Computed values

Formula & System & Method & Shortest intracluster Mg–Mg distance [angstrom] & Shortest distance to a surface H atom [angstrom] & Cluster-projected net spin moment, Hirshfeld scheme [μ_B] & E_adh (vs. isolated cluster at its as-adsorbed geometry, positive if bound) [eV] \\
\hline
6-atom Mg cluster supported on H-covered Ru(0001) (one full layer of H, all in fcc hollows) & most stable structure that is 3D or stands on the surface & r2SCAN+rVV10 & 2.97 & 1.98 & 0.0 & 8.71 \\